Calculations on MoSi8TiZr2 in P2, #3 (+1% uniaxial strain parallel to [100]) with DFT (PBE) yield a maximum first-shell bond length around silicon of 2.961 angstrom and a mean strain normal to the load axis of -0.249 %.
Calculations on FeB-type SiTi ((100) plane strained biaxially by +2%) with DFT (PBEsol) yield a maximum first-shell bond length around silicon of 2.738 angstrom and an out-of-plane strain normal to (100) of -1.658 %.
With DFT (PBEsol), we obtain for MoPt4Si6Zr in Pm, #6 (-0.75% uniaxial strain parallel to [001]) a maximum first-shell bond length around silicon of 2.898 angstrom and a mean strain normal to the load axis of 0.229 %.
With DFT (PBE), we obtain for Sn2GeSiO8 in P2/m (+2.25% biaxial strain in the (001) plane) a maximum first-shell bond length around silicon of 1.933 angstrom and an out-of-plane strain normal to (001) of -2.441 %.